First-principles data

r²SCAN molecular dynamics gives the recoil ejection of Zr from the surface of reconstructed, unterminated monoclinic ZrO2 (001) (kick along the outward normal to the Zr atom, which has 5 Zr-O bonds to the surface and lies 0.92 Å below the highest atom, 1.07 nm² cell at 0 K) (remark: not checked against measurements; may be off, as the trajectory didn't conserve energy well; the free atom's calculated spin isn't the real one's; it passes close to another atom) a threshold recoil energy (at which the Zr leaves as ZrO2) of 12.2 eV.